Calculated properties

gas-phase reaction CoI → Co + I / ωB97M-V//PBE0-D3(BJ) (remark: spin-orbit coupling is treated only roughly) / DH_298 (bond dissociation enthalpy) 231.9 kJ mol⁻¹ / Gibbs free energy of reaction at 298 K and 1 bar 203 kJ mol⁻¹ / Gibbs free energy of reaction at 500 K and 1 bar 183 kJ mol⁻¹ / Gibbs free energy of reaction at 700 K and 1 bar 162 kJ mol⁻¹
gas-phase reaction GeH3(iPr) → GeH3 + iPr / CCSD(T)//PBE0-D3(BJ) / DH_298 (bond dissociation enthalpy) 304.2 kJ mol⁻¹